DFT results

We ran GGA-PBEsol on SrCaZn₂Cl₈ (strontium calcium zinc chloride) (I4̄, #82) and found that its static relative permittivity is 9.
We ran GGA-PBEsol on BaSr2Mg3O6 (C2) and found that its static relative permittivity is 12.
When Ga₃Al₃SbP₂As₃ (Cm, #8) is calculated with GGA-PBEsol (remark: doubtful), the static relative permittivity is 13.
When ordered Ba₀.₇₅Sr₀.₂₅O₂ (Immm, #71) is calculated with GGA-PBEsol, the static relative permittivity is 19.
When Be2Zn2TeS3 (Cm) is calculated with GGA-PBEsol, the static relative permittivity is 9.
When Cs₂PdTeSe (Pmc2₁, #26) is calculated with GGA-PBEsol, the static relative permittivity is 11.
We ran GGA-PBEsol on CdHgZn₂S₄ (cadmium mercury zinc sulfide) (I4̄, #82) (remark: doubtful) and found that its static relative permittivity is 12.
We ran GGA-PBEsol on Cs₂IBr₃F₂ (I4mm, #107) and found that its static relative permittivity is 10.
When Cs2K2CdP2 (R-3m) is calculated with GGA-PBEsol (remark: doubtful), the static relative permittivity is 9.
We ran GGA-PBEsol on Mg₂InAsN₄ (Pmn2₁, #31) and found that its static relative permittivity is 10.
When Ba3SrO4 (Amm2) is calculated with GGA-PBEsol, the static relative permittivity is 8.
We ran SG4 on Mg5S4Se (I4/mmm) and found that its static relative permittivity is 15.
When ScAl2GaO6 (R3) is calculated with GGA-PBEsol, the static relative permittivity is 14.
We ran GGA-PBEsol on SrTlO₂Br (P2₁/m, #11) and found that its static relative permittivity is 9.
We ran GGA-PBEsol on Mg₂Cd₃STe₄ (Imm2, #44) (remark: doubtful) and found that its static relative permittivity is 10.
When YInGa₄N₆ (yttrium indium gallium nitride) (Cm, #8) is calculated with GGA-PBEsol, the static relative permittivity is 12.
When K₂Rh₂SeS₃ (Cm, #8) is calculated with GGA-PBEsol (remark: doubtful), the static relative permittivity is 12.
When K₂MgZrSe₂S₂ (P2/m, #10) is calculated with GGA-PBEsol (remark: doubtful), the static relative permittivity is 31.
When CsRbH₂BrCl₃ (C2, #5) is calculated with GGA-PBEsol, the static relative permittivity is 8.
When YScAl₂O₆ (yttrium scandium aluminum oxide) (Pmn2₁, #31) is calculated with GGA-PBEsol, the static relative permittivity is 18.
When RbKGe₂H₆ (Pm, #6) is calculated with GGA-PBEsol, the static relative permittivity is 7.
We ran GGA-PBEsol on Li₄Si₂Se₅S (Cm, #8) and found that its static relative permittivity is 8.
We ran GGA-PBEsol on ordered CdS₀.₇₅Se₀.₂₅ (Cm, #8) (remark: doubtful) and found that its static relative permittivity is 10.
We ran GGA-PBEsol on ZnCd5Se3S3 (Pm) (remark: doubtful) and found that its static relative permittivity is 11.
We ran GGA-PBEsol on K₂SCl₄Br₂ (I4/m, #87) and found that its static relative permittivity is 10.
We ran r²SCAN on ScGaIn2N4 (Pm) and found that its static relative permittivity is 12.
When GaAl₃SbPAs₂ (Amm2, #38) is calculated with GGA-PBEsol (remark: doubtful), the static relative permittivity is 13.
When CsRbSnBr₆ (cesium rubidium tin bromide) (F4̄3m, #216) is calculated with GGA-PBEsol (remark: doubtful), the static relative permittivity is 8.
When cadmium metastannate (R3c, #161) is calculated with GGA-PBEsol (remark: doubtful), the static relative permittivity is 16.
When RbBe₂F₅ (rubidium beryllium fluoride) (C2, #5) is calculated with r2SCAN+D3(BJ), the static relative permittivity is 4.
When ordered ZnTe₀.₆Se₀.₄ (C2, #5) is calculated with GGA-PBEsol (remark: doubtful), the static relative permittivity is 11.
We ran GAM on BaZn2O3 (Immm) and found that its static relative permittivity is 96.